Crystal & Space group & System & Functional & Formation energy [eV] \\
\hline
orthorhombic InNaK2Sb2 & Cmce & neutral vacancy on the antimony sublattice (VSb) (4-fold site), relative to the pure elements, supercell of 24 atoms & SevenNet-l3i5 (machine-learned potential) & 0.93 \\